Computed values

With r2SCAN+rVV10, we obtain for alpha-ZnCl2 a distance between the nearest zinc and chlorine atoms of 2.27 angstrom. With r2SCAN meta-GGA, we obtain for monoclinic SrHfGe2O7 [C2, monoclinic] a cell volume per atom of 13.8 Å³/atom.